Simulation summary

Ga2O2NCl5 (P-1), (010) surface; r2SCAN+rVV10; surface energy σ 0.08 J/m2
Sn2SeS (R3m), (10-14) surface; DFT (r2SCAN); surface energy σ 0.15 J/m2